According to CCSD(T)//ωB97X-D3(BJ), the gas-phase DI channel e⁻ + TiCl4(NH3) → 2e⁻ + TiCl3(NH3)⁺ + Cl (remark: not checked against measurements; some of this molecule's thresholds have a large triples correction) has an Eth (thermochemical, 0 K) of 10.58 eV.
At the r²SCAN+rVV10 level, I-covered InP(110) at a coverage of 4.1 I atoms/nm², starting from the clean surface (1.47 nm² cell) (remark: a rebuilt layer, which a real surface needn't reach; from a provisional projection) shows an initial mean ICOHP of intact In–P backbonds, surface In later bonded to 1 added I of -4.62 eV and a back-bond strength as mean ICOHP after modification, intact In–P bonds of surface In bonded to 1 added I of -4.22 eV.
According to LDA, ZrO2 + 3.12 at.% Zn + 3.12 at.% Mo (cation basis), orthorhombic Pbca, antipolar (stress-free, one quasi-random Zr30ZnMoO64 cell) (remark: not checked against measurements) has a ΔE relative to the polar Pca2_1 phase of -13.3 meV per formula unit.
According to r²SCAN+rVV10, the band of the skeletal bend at CH bonded to two C and Ru (2 modes per cell) at the reacting site after the step O-H* + RuCpEt(CO)2 → O-Ru(C5H5)(CO)2* + C2H6 on Q³ α-cristobalite SiO2(101) surface (4.9 SiOH nm⁻²) (1.6 nm² cell) (remark: the product may have lower forms) has a band composition (share of the assigned motion) of 60 %.